Simulation summary

Q: What does HSE06 (CP2K, on a learned potential's structure) give for the Si diffusion step along Si⁰–Si³⁺–O in SiO2/Si(110) interface model A (entry 5, d(Si–Si) = 2.39 Å, ∠Si–O–Si = 129°)?
A: The total-energy change for the migration step is -0.560 eV.